First-principles data

Q: What does r²SCAN give for a neutral Ga vacancy in K3Ga3As4O12 [I-43d]?
A: The change in total cell magnetization due to one vacancy is 3 Bohr magnetons.

Task: estimate the the study of adsorption in HSE06+D4 (starting from r²SCAN's structures) result for the Ba2PdO3 (001) surface [Immm] (slab: large).
Answer: HSE06-D4 adsorption energy of CO -0.67 eV

Task: estimate the HSE06 result for K2MgB4N4H20 [I41/a].
Answer: calculated minimum direct band gap 6.40 eV

Task: estimate the r²SCAN result for Cs2CdZnSc2Se3S3 [Amm2].
Answer: density 4.34 g/cm³, ΔE vs. competing phases 55 meV per atom and atomization energy per atom 3.92 eV/atom

Q: What does HSE06+D3 give for MgZn3(SeH)Se3Cl [P21/m]?
A: The calculated minimum direct band gap is 3.08 eV, the calculated band gap including spin-orbit coupling is 2.96 eV, the density is 4.35 g/cm³ and the ΔE vs. competing phases is 45 meV per atom.

Task: estimate the r²SCAN result for the (10-14) surface of Zn2AuAlS4 [R-3m].
Answer: surface energy per unit area 0.50 J/m2

Task: estimate the r²SCAN result for the ScRh2Ga (210) surface [Fm-3m].
Answer: surface energy per unit area 2.03 J/m2

Q: What does r²SCAN give for the Ag2MgHf3Se8 (0001) surface [R-3m]?
A: The E_vac − E_VBM is 4.95 eV.

Task: estimate the RPA on RPBE's orbitals, for r²SCAN's lowest face result for LiAlC [F-43m].
Answer: RPA surface energy 1.66 J/m2

Task: estimate the HSE06 result for TiSi3O8 [P2].
Answer: net magnetic moment μ 0.00 μB per atom

Task: estimate the r²SCAN+rVV10 result for Y2MgO2Se2 [R-3m].
Answer: E_form -2.90 eV/atom

Task: estimate the r²SCAN+rVV10 result for SrSmInSeS3 [Pnma].
Answer: density 4.28 g/cm³ and ΔE vs. competing phases 65 meV per atom

Q: What does r²SCAN give for ZrAgH [P4/nmm]?
A: The volume per atom is 14.1 Å3/atom.

Task: estimate the r²SCAN result for Eu6TeO12 [R-3].
Answer: E_form -2.84 eV/atom

Task: estimate the r²SCAN result for Na2ZnCoO4 [P2/c].
Answer: max. atomic moment 0.84 Bohr magnetons, volume magnetization μ_0M 0.00 T and energy gain of the FM state over the most stable alternative spin configuration -2 meV per magnetic atom

Q: What does r²SCAN give for KLiNb2O4 [P63/mmc]?
A: The net magnetic moment μ is 0.00 μB per atom.

Task: estimate the r²SCAN+rVV10 result for the matlockite PbClF (001) surface.
Answer: surface energy per unit area 0.28 J/m2

Task: estimate the RPBE result for the MgHf3N4 (100) surface [Pm-3m] (remark: on the MgHfN2 side of (100), next to Hf and N).
Answer: activation barrier E_a for dissociating gaseous H2 on the surface, calculated with the RPBE functional 0.55 eV, transition-state energy E_TS for dissociative adsorption of H2 with the RPBE functional 0.55 eV and dissociative chemisorption energy of H2 with fragments on neighbouring sites at the RPBE level 0.20 eV

Task: estimate the r²SCAN+rVV10 result for the CaBi4O9 (0001) surface [P-3].
Answer: ionization potential (semilocal DFT) 7.53 eV and EA (semi-local DFT) 7.33 eV

Q: What does r²SCAN+rVV10 give for Sb4Te [P3m1]?
A: The net magnetic moment μ is 0.00 μB per atom.

Task: estimate the r²SCAN result for a neutral O vacancy in CuAl3O6 [R3].
Answer: change in total cell magnetization due to one vacancy -2 Bohr magnetons

Task: estimate the r²SCAN+rVV10 result for LaC [I4/mmm].
Answer: net magnetic moment μ 0.47 μB per atom

Q: What does r²SCAN+U, with faces that a learned potential relaxed and DFT didn't give for cubic Cu2O(SeO3)?
A: The E_form of a 5 nm particle from MLFF-relaxed slabs not re-relaxed in DFT is -0.782 eV/atom.

Task: estimate the r²SCAN result for Sc2Mo6N9 [P63/mcm].
Answer: net magnetic moment μ 0.00 μB per atom

Task: estimate the HSE06 result for Sc3AsS3 [P41].
Answer: calculated minimum direct band gap 0.94 eV and calculated band gap including spin-orbit coupling 0.88 eV

Q: What does B3LYP give for KTbS2 [R-3m]?
A: The E_form is -2.18 eV/atom.

Task: estimate the r²SCAN result for La3Ga5HfO14 [P321].
Answer: volume per atom 13.4 Å3/atom

Q: What does r²SCAN give for TiTa4N5 [R-3m]?
A: The density is 13.34 g/cm³, the ΔE vs. competing phases is 27 meV per atom, the atomization energy per atom is 7.49 eV/atom and the D(E_F) is 0.13 per eV per atom.

Q: What does r²SCAN+rVV10 give for the WC-type HfS (10-12) surface?
A: The surface energy per unit area is 2.01 J/m2.

Task: estimate the r²SCAN+rVV10 result for the DyMoO4Br (100) surface [P-1] (remark: 4f levels left out).
Answer: EA (semi-local DFT) 5.29 eV and ionization potential (semilocal DFT) 7.34 eV

Experiment gives Cu2ZnSnS4 (I-4) an ionisation energy of 5.28 eV (single crystal, XPS).
Q: What does HSE06, as a correction to r²SCAN+rVV10 give for the (001) surface of Cu2ZnSnS4 [I-42m]?
A: The HSE06 ionisation potential (IP) for the lowest-energy facet is 5.40 eV and the EA (HSE06) is 4.21 eV.

Task: estimate the r²SCAN result for the Ac2GaAlO6 (102) surface [P4/mmm].
Answer: surface energy per unit area 1.62 J/m2